{"compound": "AlTi7", "space_group": "Fm-3m", "method": "r2SCAN", "DOS at the Fermi level [per eV per atom]": 1.14}